DFT results

Calculations on one Ge atom filling a single Al vacancy in the top atomic layer of the Al-terminated (110) facet of Al3Ti with rev-vdW-DF2 yield a Ge height above the topmost atoms of the clean surface of -0.09 angstrom, a Ge offset from the lattice site of 0.09 angstrom, a nearest Ge–Al separation of 2.59 angstrom, a nearest Ge–Ti separation of 2.75 angstrom, a Bader effective charge of Ge of -1.42 e and a greatest distance moved by a host atom of 0.05 angstrom.
Calculations on Si-terminated TaSi2(10-12) with one Ta atom 0.8 Å below the surface replaced by Ge (Ge does not stay on-site when relaxed) with rev-vdW-DF2 (remark: a host atom moved far off its site) yield a Ge height above the topmost atoms of the clean surface of -0.02 angstrom, a Ge offset from the lattice site of 1.36 angstrom, a nearest Ge–Si separation of 2.64 angstrom, a nearest Ge–Ta separation of 2.80 angstrom, a Bader effective charge of Ge of 0.04 e and a greatest distance moved by a host atom of 1.31 angstrom.
Calculations on Ge in place of one Pt atom 1.0 Å below the Si-terminated PtSi(011) surface (axes b < a < c, Ge relaxes off the site) with rev-vdW-DF2 yield a Ge height above the topmost atoms of the clean surface of 0.41 angstrom, a Ge offset from the lattice site of 1.63 angstrom, a nearest Ge–Pt separation of 2.64 angstrom, a nearest Ge–Si separation of 2.74 angstrom, a Bader effective charge of Ge of 0.35 e and a greatest distance moved by a host atom of 0.54 angstrom.
With rev-vdW-DF2, we obtain for Ge substituting for one Si atom at a depth of 4.5 Å in Mo/Si-terminated tetragonal MoSi2(110) a Ge height above the topmost atoms of the clean surface of -4.54 angstrom, a Ge offset from the lattice site of 0.02 angstrom, a nearest Ge–Mo separation of 2.62 angstrom, a nearest Ge–Si separation of 2.63 angstrom, a Bader effective charge of Ge of -0.16 e and a greatest distance moved by a host atom of 0.04 angstrom.
With rev-vdW-DF2, we obtain for one Ge atom replacing one Si atom 4.5 Å under the Si-terminated (011) face of IrSi (lattice parameters b < a < c) a Ge height above the topmost atoms of the clean surface of -4.47 angstrom, a Ge offset from the lattice site of 0.24 angstrom, a nearest Ge–Ir separation of 2.47 angstrom, a nearest Ge–Si separation of 2.79 angstrom, a Bader effective charge of Ge of 0.56 e and a greatest distance moved by a host atom of 0.32 angstrom.
Calculations on Ge_Pd in the outermost atomic layer of Pd(100) with rev-vdW-DF2 yield a Ge height above the topmost atoms of the clean surface of -0.17 angstrom, a Ge offset from the lattice site of 0.17 angstrom, a nearest Ge–Pd separation of 2.63 angstrom, a Bader effective charge of Ge of 0.48 e and a greatest distance moved by a host atom of 0.11 angstrom.
Calculations on a single Ge dopant replacing a host atom 1.8 Å under the Cu(100) surface with rev-vdW-DF2 yield a Ge height above the topmost atoms of the clean surface of -1.71 angstrom, a Ge offset from the lattice site of 0.04 angstrom, a nearest Ge–Cu separation of 2.55 angstrom, a Bader effective charge of Ge of 0.08 e and a greatest distance moved by a host atom of 0.08 angstrom.
Calculations on substitutional Ge at the W site 3.1 Å below the Si-terminated (112) surface of tetragonal WSi2 with rev-vdW-DF2 (remark: metastable, as a structure with a displaced host atom lies lower) yield a Ge height above the topmost atoms of the clean surface of -2.46 angstrom, a Ge offset from the lattice site of 0.69 angstrom, a nearest Ge–Si separation of 2.59 angstrom, a nearest Ge–W separation of 2.78 angstrom, a Bader effective charge of Ge of 0.00 e and a greatest distance moved by a host atom of 1.02 angstrom.